Computed values

HSE06-D3(BJ)//r2SCAN+rVV10 run on Si(100)-(2×1):Cl with one Cl on each dimer atom, etch step (*Si)GeCl3 → *SiCl + GeCl2(g) (GeCl2 leaving; once the site has reacted with 2 Cl2; Ge in place of the reacting Si atom), 1.18 nm² cell (remark: r2SCAN+rVV10 missed its lab check on desorption; includes the strain of a crowded layer) finished: E_rxn to the isolated products = -0.25 eV, desorption energy of the volatile product = 0.48 eV
LAK run on D024 HfPd3 (space group P63/mmc), r2SCAN structure finished: mean Fermi velocity v_F = 6.58 ×10⁵ m/s
r2SCAN+rVV10 run on short-circuited Mo(110)/Pca2_1-Hf0.5Zr0.5O2(001)/Mo(110) heterostructure, 8 cation planes thick, ordered alloy, bcc Mo strained to fit the film, abrupt single-domain model, polarization counted from cubic fluorite, with Ti in place of all the outermost cations at its top interface (remark: not checked against measurements; such voltages were far off in lab checks, mostly with the wrong sign) finished: V_built-in (top-electrode minus bottom-electrode electron barrier, zero electric displacement) = -0.01 V
B2GP-PLYP-D3(BJ)//ωB97X-D3(BJ) run on gas-phase TaH homolysis to Ta and H (remark: not checked against measurements; a ground state's spin is unsure; an atom's spin-orbit lowering may be too small) finished: bond dissociation energy D_0 = 2.27 eV